formula & space group & case & method & remark & result \\
\hline
monoclinic AsB$_5$P$_2$Sb$_2$ & C2 & (100) facet, 11.5 Å film & HISS & doubtful: it includes the strain energy of another functional's geometry & surface energy 2.20 J/m² \\
tetragonal GaIn$_2$SeTe$_2$ & I4mm & - & SevenNet-0 (machine-learned potential) & without LO-TO splitting & highest zone-center phonon frequency 127 cm⁻¹ \\
CoPt & - & (001) film, about 7 Å thick, with Rh for the outermost Pt & optPBE-vdW & doubtful & net magnetic moment 1.33 μB per atom \\
ZnPbF6 & R-3 & (10-10) surface, 4.6 Å film & DFT-HSE06 & doubtful: it includes the strain energy of another functional's geometry & surface energy 0.50 J/m² \\